Calculated properties

r2SCAN gives Ta3Ge4Si2 (space group C222) an intrinsic resistivity at 300 K of 47.1 μΩ-cm.

optB88-vdW predicts that V5Cu (space group Cmmm, orthorhombic) has an average volume per atom of 13.2 Å³ per atom.

PBEsol predicts that LuInC3N6 (space group R3c, rhombohedral) has a longitudinal sound velocity vl (polycrystalline) of 5.236 km/s, a transverse sound velocity vt of the polycrystalline aggregate of 2.536 km/s and a Debye temperature (elastic) of 346.8 K.

PBEsol predicts that LaScSi (space group P4/nmm, tetragonal) has an electronic density of states near the Fermi level (within about 0.2 eV) of 1.451 states/eV per atom, an orientationally averaged unscreened plasma frequency of 2.948 eV, an intraband plasma energy for polarisation parallel to the basal plane of 2.544 eV, an ωp ∥ c of 3.623 eV, a directionally averaged resistivity–mean free path product of 13.76 10⁻¹⁶ Ω m² and a basal-plane ρλ of 15.88 10⁻¹⁶ Ω m².

HSE06+D3(BJ) predicts that NbOCl2Br (space group C2/m) has a minimum optical phonon frequency ω_min at the Γ point (imaginary modes negative) of -163.9 1/cm.

HSE06 gives Ti2Nb4CN5 (space group P3m1, trigonal) a formation enthalpy of -1.18 eV per atom.

r²SCAN+D3(BJ)-ATM gives Ag2NaTa3O9 (space group P-3m1, trigonal) (remark: doubtful) an average electron effective mass of 0.44 m_e.

r²SCAN+rVV10 predicts that ZnCdAs2O7 (space group Cc) has an average electron effective mass of 0.31 m_e.

DD-PBE0 predicts that Hf4N4At3Br (space group Fmm2, orthorhombic) has a calculated bandgap energy of 2.21 eV.

LDA gives Sr2Cu2GeSi (space group P4mm, tetragonal) a calculated bandgap energy of 0.00 eV.

PBEsol predicts that HfTaCu (space group P4/nmm, tetragonal) has an electronic density of states near the Fermi level (within about 0.2 eV) of 0.808 states/eV per atom, a Hill-averaged shear modulus GH of 63.64 GPa, an E_VRH of 168.3 GPa, a single-crystal elastic constant C11 of 214.6 GPa, a single-crystal elastic constant C12 of 121.1 GPa and a single-crystal elastic constant C13 of 128.8 GPa.

PET-MAD-S 1.6+D3(BJ) (machine-learned potential) gives In2TeS4 (space group C2/m, monoclinic) a minimum optical phonon frequency ω_min at the Γ point (imaginary modes negative) of 24.94 1/cm.

r²SCAN-L gives PbSnS2 (space group Amm2, orthorhombic) a calculated Eg (direct) of 1.111 eV.

HISS gives LaCuGa3 (space group Fmm2, orthorhombic) an electronic density of states near the Fermi level (within about 0.4 eV) of 0.251 states/eV per atom.

r2SCAN gives Cs6B2S5O (space group Pm, monoclinic) an average electron effective mass of 0.69 m_e.

WC gives TaVWRu (space group P4mm) (-4.5% uniaxial strain along [110], other dimensions held) an electronic density of states near the Fermi level (within about 0.2 eV) of 0.505 states/eV per atom and an average band velocity magnitude at EF of 3.580 10⁵ m/s.

r2SCAN gives Bi3Sb2S (space group P-3m1, trigonal) an average volume per atom of 29.8 Å³ per atom.

PET-OMat-S+D3(BJ) (machine-learned potential) gives Al3NAs2 (space group I-4m2, tetragonal) a direction-averaged lattice contribution to the thermal conductivity at 300 K of 21.74 W m⁻¹ K⁻¹, an in-plane (⊥ c) lattice thermal conductivity at 300 K of 24.15 W m⁻¹ K⁻¹ and an isotropic average of the lattice thermal conductivity tensor at 300 K in the absence of isotopic disorder of 21.74 W m⁻¹ K⁻¹.

r2SCAN gives VW2 (space group I4/mmm) (remark: without LO-TO splitting) a highest-frequency Γ mode without LO–TO splitting of 312 1/cm.

HSE06 predicts that Zr2AgAuZn2 (space group P-6m2) (at 2.5 GPa) (remark: without LO-TO splitting) has a highest-frequency Γ mode without LO–TO splitting of 240 1/cm.

r²SCAN+D3(BJ) predicts that Zr3SSe5 (space group P3m1) has a formation enthalpy of -1.63 eV per atom.

SOGGA11-X gives delafossite AgAlO2 (space group R-3m, rhombohedral) a calculated Eg (direct) of 6.302 eV.

HSE06 gives NbRuIrCo (space group Pmmm, orthorhombic) (+1.6% biaxial strain in (001), no Poisson relaxation) a calculated bandgap energy of 0.00 eV.

LDA gives Ti2AlAg (space group P4/mmm, tetragonal) an average volume per atom of 15.5 Å³ per atom.